crystal	symmetry	system	method	remark	formation enthalpy [eV]
Hf3TiSe8	P2/m	neutral Se vacancy (site 2 of 4), 24-atom cell, from the pure elements	PBE+D3(BJ)	doubtful	3.63
C3Si	P-4m2	neutral carbon-on-silicon antisite defect, in-plane strain: +1% biaxial, plane: (001), cell size: 32 atoms, μ_Si at the Si-rich limit	DFT (PBEsol)	-	0.13
RuGe	Pm-3m	neutral ruthenium vacancy, Ru-rich limit, 32-atom supercell	r2SCAN meta-GGA	doubtful	1.44
ordered In0.5Ga0.5P	Pmn2_1	neutral phosphorus vacancy (next to 1 Ga and 3 In), (001) biaxial strain ε = -2.25%, 32-atom cell, relative to the pure elements	DFT (PBE)	-	2.11
NaLiNb2O6	R3	neutral Na-on-Li antisite, 40-atom cell, from the pure elements	MACE-MPA-0 (machine-learned potential)	-	0.22
Cs2PtI6	Fm-3m	neutral Cs vacancy, 36-atom cell, from the pure elements	r2SCAN meta-GGA	doubtful: it includes the strain energy of another functional's geometry	4.56
BiSb5Te9	P1	neutral bismuth-on-antimony antisite defect (site 4 of 5), 30-site supercell, all Δμ = 0 relative to the elemental phases	DFT-LDA	doubtful: it includes the strain energy of another functional's geometry	-0.28
ordered Hf0.5Zr0.5C	Pmmn	neutral carbon vacancy (next to 4 Hf and 2 Zr), 32-site supercell, all Δμ = 0 relative to the elemental phases	DFT (PBEsol)	-	1.26